DFT results

1. Al-substituted m-phase ZrO2 (P21/c) with an Al cation fraction of 18.8% and a compensating O-vacancy fraction of 4.69%, zero stress, one Zr26Al6O61 special quasirandom structure (SQS): HSE06 on r²SCAN+rVV10 geometries (remark: not checked against measurements; the polar phase is strongly distorted) highest occupied state relative to that of the ferroelectric Pca2_1 phase (anion alignment) 0.01 eV, conduction band edge relative to that of the polar Pca21 phase, with levels aligned at the anions 0.06 eV
2. NH2/NH-terminated β-Si3N4(0001) (6.0 NH2 nm⁻², 6.0 NH nm⁻²), gain peak (mostly the bend of NH bonded to two Si; the highest in wavenumber of 3 such) in the infrared difference spectrum (after less before, reacting groups only, field normal to the surface, 20 cm-1 line width) of the step N-H* + SiH2I2 → N-SiH2I* + HI, cell area 1.5 nm²: r²SCAN+rVV10 (remark: not checked against measurements; the product may have lower forms) increase in infrared intensity per cell (equivalent single line of the same height) 92 km/mol
3. a-InZnO (In:Zn = 2:1), Zn atom (bonded to 4 O; 3.79 Å from the defect) at an O vacancy (charge +2; the missing O was bonded to 4 In; nearest metals In at 2.0 Å, In at 2.1 Å, In at 2.3 Å, In at 2.6 Å and In at 3.4 Å): r²SCAN (remark: such values missed their lab check; a learned potential made the glass) ⁶⁷Zn NQCC (C_Q) 22.9 MHz, asymmetry parameter η of the electric field gradient tensor 0.41
4. interstitial H near the interface of nitrided SiO2 on 4H-SiC(11-20), 6.8 Å into the 4H-SiC from interface 2, bonded to 1 C at charge +1, bonded to 4 Si at charge -1: r²SCAN (remark: one site in one model; a metastable level in HSE06; the same calculation in HSE06 missed its lab check) (+1/0) charge transition level above the VBM of 4H-SiC 1.93 eV, (0/-1) charge transition level above the VBM of 4H-SiC 0.84 eV
5. H2F3⁻ attack on the germanium model cluster GeH(GeH3)2-H in water with cleavage of the Ge–H bond, 3 more waters included explicitly, 1 mol dm⁻³ etchant, proceeds directly with no adduct: B3LYP-D4/C-PCM (remark: this method missed its lab check; ωB97M-V's barriers for Ge and SiGe are far above those from measured etch rates) Gibbs free energy rise ΔG (25 °C, between the two barrier-defining points of ωB97M-V) 138.4 kJ mol⁻¹
6. amorphous HfAl2O5 network, reaction Al-O + H2O → Al-OH + H-O of one molecule with one Al-O bond, at one 1.71 Å bond picked for a low transition state, with the attacked Al bonded to 4 O, and the leaving O to 2 Al and 1 Hf at angles of 123° and 128° to the bond, at the transition state: r²SCAN+rVV10 (remark: a learned potential made the glass; other bonds change too; the attacked bond doesn't fully break) imaginary normal-mode frequency with the remainder of the glass matrix immobilized 125 cm⁻¹, distance of the departing oxygen atom from the attacked aluminum atom 1.80 Å, internuclear distance r between the attacked aluminum and the oxygen of the attacking molecule 2.27 Å, separation of the migrating hydrogen from the molecule-derived oxygen 1.31 Å, d(O_leaving–H_transferred) 1.13 Å
7. a-SiO2 (4.1 OH/nm²), reaction O-[C3H9Si]* + MoO2Cl2 → O-MoO2Cl* + [C3H9Si]Cl at a full inhibitor layer of (dimethylamino)trimethylsilane (bound by SiMe3(NMe2) + H* → SiC3H9* + C2H7N; 2.8 per nm²), less one molecule per cell,, surface cell area 1.45 nm², p = 10 Pa: transition-state theory on HSE06-D3(BJ)//r²SCAN+rVV10 (remark: not checked against measurements; one patch of a glass that a learned potential made; the slab has a lower form; with estimated vibrations) decadic logarithm of the rate coefficient in s⁻¹ for reaction out of the adsorbed state at 400 °C 1.3
8. NbN in P-6m2, interstitial copper diffusion: r²SCAN QB(Cu, TS) from Bader charge analysis -0.32 e, magnetic moment of Cu at the transition state 0.0 Bohr magnetons, relaxation volume at the saddle point 18.1 Å³, shortest Cu–N separation in the transition-state geometry 1.78 Å, shortest Cu–Nb separation in the transition-state geometry 2.21 Å